TiV2WN4 (P3m1); HSE06 hybrid DFT; volume per atom 9.1 A^3/atom
TiHfZnMgN4 (P2/m, No. 10), (001)-plane biaxial strain: +1.2%; DFT (PBEsol); volume per atom 10.6 A^3/atom
InCu4Ca (F-43m, No. 216), -0.75% uniaxial strain parallel to [001]; PET-OMat-S (machine-learned potential); volume per atom 15.9 A^3/atom
Hg2SeTe (R3m, No. 160), (11-20)-plane biaxial strain: +3%; PET-OMat-S (machine-learned potential); volume per atom 35.1 A^3/atom